Simulation summary

CsRbPtC2 in P3m1, #156 | GW (G₀W₀@r2SCAN) | calculated smallest direct gap 1.944 eV
Pb5SnS3Se3 in P3m1, #156 | TM (remark: doubtful: it includes the strain energy of another functional's geometry) | formation energy -0.55 eV per atom
Sc2Cu2Si3 in P2_1/m, #11, neutral Cu antisite on the Sc site (Cu_{Sc}) (12-fold site), 28-atom supercell | HSE12s | density of states within about 0.4 eV of the Fermi level 0.180 states/eV per atom
La5As4S in I4/mmm, #139, (110) surface, 12.1 Å thick layer | r2SCAN meta-GGA | surface energy 0.63 J/m²
WIr3 in Pmmn, #59, (001) surface, 9.6 Å thick layer | BEEF-vdW (remark: doubtful: it includes the strain energy of another functional's geometry) | surface energy 2.89 J/m²
NiCu in I4_1/amd, #141, (001) surface, 15.7 Å thick layer | HSE06 hybrid DFT (remark: doubtful: it includes the strain energy of another functional's geometry) | surface energy -0.29 J/m²
MgLaPd2Zn in I-4m2, #119, neutral Mg antisite on the Zn site (Mg_{Zn}), 25-atom supercell | HSE06 hybrid DFT | density of states within about 0.4 eV of the Fermi level 0.413 states/eV per atom
ScIrGa in Pnma, #62, (100) surface, 6.3 Å thick layer | optB86b-vdW (remark: doubtful: it includes the strain energy of another functional's geometry) | surface energy 1.70 J/m²
HfAs in Cmcm, (001) surface, 4.4 Å film | HSE06 hybrid DFT (remark: doubtful: it includes the strain energy of another functional's geometry) | surface energy 1.31 J/m²
RuNiCu in P3m1, Ir substituting for Ru, 1 in 9 | rev-vdW-DF2 (remark: doubtful: it includes the strain energy of another functional's geometry) | substitution energy -0.39 eV
Co3Zn in P-6m2, #187 | r2SCAN+rVV10 | density of states within about 0.2 eV of the Fermi level 0.810 states/eV per atom | mean Fermi velocity 2.847 10⁵ m/s | spin polarisation near the Fermi level -64.81 % | largest spin moment on one atom 1.928 μB
GeBi2Se4 in R-3m, sheet, 2 layers | r2SCAN+rVV10 | mean distance to the nearest neighbour 2.834 Å | height between the outermost atoms 23.30 Å | mean spacing of the layers 13.07 Å
MgGeSn2O6 in R3, #146, Bi substitutional on Sn (Bi_{Sn}) (site 1 of 2), on 1 of 8 sublattice sites | DFT-LDA | net spin moment of the cell 0.980 μB | largest spin moment on one atom 0.124 μB
CuAu-type NbIr, Cd substitutional on Ir (Cd_{Ir}), on 1 of 16 sublattice sites | MACE-MPA-0 (machine-learned potential) | substitution energy 1.91 eV
ZrSnS4 in C2/m, #12, 2D sheet, 2 monolayers | r2SCAN+D3(BJ) | ionization potential 6.96 eV
MgTiPdIn in P4mm, #99, neutral vacancy on the Mg sublattice (V_{Mg}), supercell size: 32 atoms, reference: pure elements | HSE06 hybrid DFT (remark: doubtful: it includes the strain energy of another functional's geometry) | formation energy 1.30 eV